Simulation summary

| formula | space group | method | result |
|---|---|---|---|
| trigonal CaUNbO₆ | P3̄1c | HSE06 | largest absolute integrated magnetization in any U atomic sphere 0.88 μB |
| monoclinic BaCo₂Sn₂O₇ | C2/m | HSE06 | largest absolute integrated magnetization in any Co atomic sphere 2.61 μB |
| monoclinic CuCr₂O₇·2H₂O | P2₁/c | HSE06 | largest absolute integrated magnetization in any Cu atomic sphere 0.78 μB |
| triclinic RbBe₂MnCl₈ | P1̄ | HSE06 | largest absolute integrated magnetization in any Mn atomic sphere 3.83 μB |
| orthorhombic NaZnCo₂F₈ | Cmmm | HSE06 | largest absolute integrated magnetization in any Co atomic sphere 2.94 μB; largest absolute integrated magnetization in any F atomic sphere 0.13 μB |
| monoclinic Yb₂UTaO₆ | C2/m | HSE06 | largest absolute integrated magnetization in any U atomic sphere 1.76 μB; largest absolute integrated magnetization in any Ta atomic sphere 0.32 μB |
| tetragonal CsTl₂CuBr₅ | I4/mcm | HSE06 | largest absolute integrated magnetization in any Cu atomic sphere 0.59 μB |
| cubic Ba₂CoNpO₆ | Fm3̄m | HSE06 | largest absolute integrated magnetization in any Co atomic sphere 2.60 μB; largest absolute integrated magnetization in any Np atomic sphere 1.17 μB |
| hexagonal RuNb₃S₆ | P6₃22 | HSE06 | largest absolute integrated magnetization in any Ru atomic sphere 0.35 μB |
| LiCd4F10 | C2/m | HSE06 | largest absolute integrated magnetization in any F atomic sphere 0.48 μB |
| monoclinic Rb₂NiIO₆ | C2/m | HSE06 | largest absolute integrated magnetization in any Ni atomic sphere 0.87 μB; largest absolute integrated magnetization in any O atomic sphere 0.10 μB |
| LiGaV4O8 | I-4 | HSE06 | largest absolute integrated magnetization in any V atomic sphere 1.47 μB |
| monoclinic AcNp₂O₈ | C2/m | HSE06 | largest absolute integrated magnetization in any Np atomic sphere 0.49 μB |
| monoclinic TiNbI₆ | C2/m | HSE06 | largest absolute integrated magnetization in any Nb atomic sphere 1.32 μB; largest absolute integrated magnetization in any Ti atomic sphere 1.04 μB |
| K3Na2IrO6 | C2/m | HSE06 | largest absolute integrated magnetization in any Ir atomic sphere 0.81 μB; largest absolute integrated magnetization in any O atomic sphere 0.27 μB |
| cubic Ba₂RuNbO₆ | Fm3̄m | HSE06 | largest absolute integrated magnetization in any Ru atomic sphere 0.64 μB |